4H-SiC, zinc-for-silicon substitution (Zn_Si), 4H polytype, charge +1, spin 3/2, on the hexagonal site of Si, about C3v symmetry, nucleus: C with 4 Si at 1.88 to 1.89 Å, 2.95 Å from the atom with the most spin, mean of 3 alike
functional: HSE06
A_iso(¹³C): 3.19 MHz
b(¹³C) (where A∥ = a + 2b): 1.76 MHz
Voronoi atomic spin population ρ: 0.047 electrons
s-orbital spin population in the atom's PAW sphere: 0.002 electrons
p-projected spin magnetization within the atom's PAW sphere: 0.028 electrons

diamond (C), lattice vacancy (v_C), charge -1, spin 3/2, about Td symmetry, nucleus: C with 4 C at 1.50 to 1.55 Å, 1.5 Å from the atom with the most spin, mean of 12 alike
functional: DD-PBE0 on HSE06 geometries
A_iso(¹³C): -5.40 MHz
b(¹³C) (where A∥ = a + 2b): 0.77 MHz
Voronoi atomic spin population ρ: 0.002 electrons